Crystal  Symmetry  Case  Method  Remark  Result  expt.
rhombohedral CS$_{14}$  R-3m, rhombohedral  at 0.5 GPa  Hartree-Fock  -  calculated direct gap E$_{g}$,dir 10.23 eV  -
orthorhombic Mn$_{3}$Co$_{2}$Ni$_{7}$  Pmmm, orthorhombic  at 8 GPa  r2SCAN meta-GGA  -  average DOS within approximately ±0.4 eV of the Fermi level 0.735 states/eV per atom; spin polarisation in the vicinity of the Fermi level -26.94 %; largest local spin magnetic moment μ$_{spin}$ 3.411 Bohr magnetons  -
cubic Ba$_{2}$LaSbO$_{6}$  Fm-3m, cubic  same cell size and shape as Ba$_{2}$TbSbO$_{6}$  HSE06 hybrid DFT  -  calculated direct gap E$_{g}$,dir 6.141 eV  -
orthorhombic BaHfSe$_{3}$  Amm2, orthorhombic  -  r2SCAN meta-GGA  -  atomic volume 28.4 Å³ per atom  -
tetragonal Mn$_{3}$CoSn$_{4}$  P4/mmm, tetragonal  -  MACE-MPA-0 (machine-learned potential)  doubtful: it relaxed to a cell whose proportions differ from the given one's by over 8%; without LO-TO splitting  highest-frequency Γ mode without LO–TO splitting 140 cm-1  -
tetragonal Ba$_{6}$Bi$_{3}$O$_{2}$  I4/mmm, tetragonal  -  r2SCAN meta-GGA  -  unit-cell edge length a 5.341 Å; length of lattice vector c 28.55 Å; crystallographic density D$_{x}$ 6.046 g/cm3; average nearest-neighbor distance ⟨d$_{NN}$⟩ 2.912 Å  -
Co2CrGaO6  R3  +0.8% biaxial strain in the (0001) plane  HSE03  -  onset of the high-absorption region (α ≥ 10/μm) 2.704 eV; reflectivity R(λ = 589 nm) 31.90 %; n at 589 nm 3.596; optical extinction coefficient at a wavelength of 589 nm 0.000; n at 193 nm 2.382; optical extinction coefficient at a wavelength of 193 nm 1.333  -
MoNi2Zn  P4/mmm  -  rMS-RPBEl  doubtful: it includes the strain energy of another functional's geometry  ΔE$_{f}$ -0.13 eV per atom  -
tetragonal La$_{5}$Ag$_{2}$Sn  I4/mcm, tetragonal  -  PET-OMat-S (machine-learned potential)  -  ΔE$_{f}$ -0.37 eV per atom  -
orthorhombic Na$_{2}$Cu$_{3}$O$_{4}$  Immm, orthorhombic  -  DFT (PBEsol)  -  average DOS within approximately ±0.2 eV of the Fermi level 0.529 states/eV per atom  -
tetragonal Hf$_{2}$TaVCr$_{8}$  P-4m2, tetragonal  -  DFT (PBEsol)  -  average DOS within approximately ±0.4 eV of the Fermi level 0.793 states/eV per atom; Voigt–Reuss–Hill shear modulus 84.71 GPa; Hill-averaged Young's modulus 226.1 GPa; elastic stiffness coefficient c$_{11}$ 344.4 GPa; elastic stiffness coefficient c$_{12}$ 162.9 GPa; elastic stiffness coefficient c$_{13}$ 176.7 GPa  -
monoclinic C$_{2}$N$_{4}$O$_{4}$S$_{3}$  C2/c, monoclinic  at 1.5 GPa  HSE06+D3(BJ)  -  min. optical phonon freq. at Γ (imag. as negative) 45.29 cm-1  -
wurtzite AlN  P63mc  +1.5% shear strain between [1-100] and [11-20]  HSE06+BSE  -  n(589 nm) with excitonic effects 2.226  unstrained AlN (P63mc): refractive index 2.11 (at 1550 nm, 300 K)
monoclinic CaH$_{4}$O$_{2}$Br$_{2}$  C2/m, monoclinic  -  SG4  -  min. optical phonon freq. at Γ (imag. as negative) 34.31 cm-1  -
rhombohedral BaPbPCl  R3m, rhombohedral  -  TM  -  atomic volume 31.5 Å³ per atom  -
monoclinic Cr$_{7}$Te$_{8}$  C2/m, monoclinic  -  DFT (PBEsol)  -  atomic volume 22.0 Å³ per atom  -
Ca5Ga4Pb  P4/mmm  -  PET-OMat-S (machine-learned potential)  doubtful: it relaxed to a cell whose proportions differ from the given one's by over 8%; without LO-TO splitting  highest-frequency Γ mode without LO–TO splitting 170 cm-1  -
Y2MnZn4Ga3  P-4m2  -  DFT (PBEsol)  without LO-TO splitting  highest-frequency Γ mode without LO–TO splitting 263 cm-1  -
triclinic Li$_{4}$H$_{16}$Sb$_{3}$PC$_{4}$O$_{12}$  P1, triclinic  same cell size and shape as Li$_{4}$H$_{16}$As$_{3}$PC$_{4}$O$_{12}$  DFT (PBEsol)  -  calculated direct gap E$_{g}$,dir 3.671 eV  -
monoclinic Co$_{3}$PtNi$_{2}$  P2/m, monoclinic  -  HSE06 hybrid DFT  doubtful: the cell isn't fully relaxed  net spin moment 1.41 μ_B/atom  -
Co3Zn2Ga  P-3m1  -  PET-OMat-S (machine-learned potential)  without LO-TO splitting  highest-frequency Γ mode without LO–TO splitting 257 cm-1  -
HfSiSe  P4/nmm  -  WC  -  calculated bandgap 0.00 eV  -
monoclinic FeNbO$_{4}$  P2/c, monoclinic  +2% biaxial strain parallel to (001)  MACE-MPA-0 (machine-learned potential)  -  E$_{strain}$ 7.565 meV/atom; ⟨σ$_{∥}$⟩ (tension positive) 5.132 GPa  -
rhombohedral Mg$_{2}$GdNi$_{9}$  R-3m, rhombohedral  -  TASK  doubtful: the run may have ended in a false, metastable or unconverged electronic or spin state  spin polarisation in the vicinity of the Fermi level -49.04 %  -
tetragonal MnPt$_{3}$Ni$_{4}$  P4/mmm, tetragonal  -1% biaxial strain parallel to (001)  DFT (PBEsol)  not the ground state  atomic volume 12.5 Å³ per atom  -
Ni2AuTe6  P-31m  -  DFT (PBEsol)  -  elastic stiffness coefficient c$_{33}$ 79.61 GPa; elastic stiffness coefficient c$_{44}$ 29.90 GPa; Hill-averaged Poisson ratio 0.299; polycrystalline longitudinal sound velocity 3.554 km/s; aggregate shear-wave velocity V$_{S}$ 1.903 km/s; θ$_{D}$ from elastic constants 221.9 K  -
trigonal Mo$_{3}$VS$_{2}$Se$_{6}$  P3m1, trigonal  -  PET-OMat-S (machine-learned potential)  doubtful: it includes the strain energy of another functional's geometry  ΔE$_{f}$ -0.54 eV per atom  -
tetragonal Ti$_{2}$Al$_{3}$  I4/mmm, tetragonal  -  DFT-LDA  -  average DOS within approximately ±0.2 eV of the Fermi level 0.776 states/eV per atom  -
hexagonal HfZr$_{5}$N$_{6}$  P-62m, hexagonal  -  HISS+SOC  -  atomic volume 13.0 Å³ per atom  -
PbHgSe2  Pmc21  -  DFT (PBEsol)  -  ΔE$_{f}$ -0.24 eV per atom  -
cubic Ca$_{2}$BiTaO$_{6}$  Fm-3m, cubic  -  r2SCAN meta-GGA  -  calculated direct gap E$_{g}$,dir 2.301 eV  -
monoclinic Hg$_{2}$Cd$_{2}$S$_{2}$TeSe  Cm, monoclinic  Cm configuration  r2SCAN meta-GGA  -  ΔE$_{f}$ -0.44 eV per atom  -